First-principles data

At the vdW-DF-C09 level, a S substitutional on N (S_N) (site 1 of 6) in Nb2TaHf3N6 [P3m1] (5.56% S substitution) shows a density of states within about 0.4 eV of the Fermi energy of 0.315 states/eV per atom. According to TPSS, a Hf substitutional on Na (Hf_Na) in AlNaGe [P4/nmm] (25% Hf substitution) has a density of states within about 0.4 eV of the Fermi energy of 0.438 states/eV per atom. At the revPBE level, Pd2SiGe [P21] (remark: doubtful: the average over energy may be far from the value at the Fermi level itself, and can even change the other way) shows a density of states within about 0.4 eV of the Fermi energy of 0.336 states/eV per atom. At the vdW-DF2 level, an In substitutional on Zn (In_Zn) (8-fold site) in Zn5V4 [I4/mmm] (10% In substitution) (remark: doubtful: the average over energy may be far from the value at the Fermi level itself, and can even change the other way) shows a density of states within about 0.4 eV of the Fermi energy of 0.620 states/eV per atom. At the LAK level, a Pb substitutional on Hf (Pb_Hf) in ordered Hf0.25Zr0.25Ti0.5N [Cmmm] (sublattice concentration 1/4) shows a density of states within about 0.4 eV of the Fermi energy of 0.399 states/eV per atom. At the PBE level, SnTl2Hf4 [Cmmm] shows a density of states within about 0.4 eV of the Fermi energy of 0.440 states/eV per atom. At the PBEsol level, a Sb substitutional on Mo (Sb_Mo) (site 2 of 2) in Mo3TiN4 [P-6m2] (sublattice concentration 1/12) shows a density of states within about 0.4 eV of the Fermi energy of 0.416 states/eV per atom. At the PBEsol level, an O substitutional on N (O_N) (next to 1 Hf and 5 Zr) in Zr4Hf3C2N5 [I4mm] (10% O substitution) shows a density of states within about 0.4 eV of the Fermi energy of 0.284 states/eV per atom. At the r²SCAN level, a neutral vacant La site (Va_La) in GaLaMg [P31m] (simulation box of 27 atoms) shows a density of states within about 0.4 eV of the Fermi energy of 0.495 states/eV per atom. According to PBE, a Fe substitutional on Al (Fe_Al) (site 7 of 7) in Os4Al13 [P-1] (sublattice concentration 1/26) has a density of states within about 0.4 eV of the Fermi energy of 0.345 states/eV per atom, a degree of spin polarisation around EF of -10.38 %, a M_tot per cell of 2.805 μ_B and a highest spin moment of any atom of 2.359 μ_B. At the r²SCAN level, ordered TiSi0.5Ge0.5 [C2/m] shows a density of states within about 0.4 eV of the Fermi energy of 0.568 states/eV per atom. According to r²SCAN, AlB2-type TiB2 has a density of states within about 0.4 eV of the Fermi energy of 0.123 states/eV per atom. According to PBEsol, ScLa3 [Pm-3m] has a density of states within about 0.4 eV of the Fermi energy of 1.397 states/eV per atom and a frequency of the highest optical mode at Γ in the computed cell of 147.7 cm^-1. At the rev-vdW-DF2 level, an As substitutional on S (As_S) (next to 3 Mo) in MoTaS2Se2 [P3m1] (-1.5% biaxial strain in the (0001) plane, 1/8 doping) (remark: doubtful) shows a density of states within about 0.4 eV of the Fermi energy of 0.494 states/eV per atom. According to PBE, a neutral Zr vacancy in ZrTiN2 [P-6m2] (36-atom cell) has a density of states within about 0.4 eV of the Fermi energy of 0.311 states/eV per atom. According to WC, a Pt substitutional on Cu (Pt_Cu) (8-fold site) in Al2Cu3Co [R-3m] (16.7% Pt substitution) has a density of states within about 0.4 eV of the Fermi energy of 0.732 states/eV per atom, a degree of spin polarisation around EF of -23.87 %, a M_tot per cell of 1.245 μ_B and a highest spin moment of any atom of 0.593 μ_B. At the PBEsol level, a neutral Ni vacancy in NiAs-type NiTe [P63/mmc] (32-atom cell) shows a density of states within about 0.4 eV of the Fermi energy of 0.608 states/eV per atom. According to LDA, a neutral Ta vacancy in Ta2NbC3 [Immm] (30-atom cell) has a density of states within about 0.4 eV of the Fermi energy of 0.273 states/eV per atom. According to r²SCAN, tetragonal Fe2BaAs2 [I4/mmm] (remark: doubtful) has a density of states within about 0.4 eV of the Fermi energy of 0.711 states/eV per atom. At the LAK level, Ga substituting for Pd in PdAu [P4/nmm] (1 in 16) (remark: doubtful) shows a density of states within about 0.4 eV of the Fermi energy of 0.539 states/eV per atom. According to r2SCAN+SOC, a Nb substitutional on Ti (Nb_Ti) (site 3 of 3) in ordered Hf0.5Ti1.5CN [Pm] (sublattice concentration 1/12) has a density of states within about 0.4 eV of the Fermi energy of 0.308 states/eV per atom. At the revTPSS level, a neutral vacant Co site (Va_Co) in B2 AlCo (simulation box of 32 atoms) shows a density of states within about 0.4 eV of the Fermi energy of 0.409 states/eV per atom. At the PBEsol level, a Ni substitutional on Fe (Ni_Fe) in FeSb3 [Im-3] (sublattice concentration 1/8) (remark: doubtful) shows a density of states within about 0.4 eV of the Fermi energy of 0.640 states/eV per atom, a degree of spin polarisation around EF of -52.76 % and a M_tot per cell of 5.331 μ_B. According to r²SCAN, ordered PtGe0.5Si0.5 [Pmma] has a density of states within about 0.4 eV of the Fermi energy of 0.188 states/eV per atom.